First-principles data

Compound & Case & Method & Remark & Common logarithm of the rate coefficient in s⁻¹ for crossing the barrier from the adsorbed state at 25 °C & Common logarithm of the rate coefficient in s⁻¹ for crossing the barrier from the adsorbed state at 250 °C & Common logarithm of the rate coefficient in s⁻¹ for crossing the barrier from the adsorbed state at 600 °C \\
\hline
(0001) face of beta-Si3N4 carrying 6.0 NH2 and 6.0 NH groups per square nanometer & etch step (*N)2(*NH)SiH + HF(g) + H2O(g) → (*N)2(*NH)SiF + H2(g) + H2O(g) (HF replacing H, with H2O as the proton's relay), in-plane cell area of 1.50 nm² & transition-state theory on r2SCAN+rVV10 & this method missed its lab check on barriers; a higher saddle may lie on the way & -20.5 & -6.2 & 1.4 \\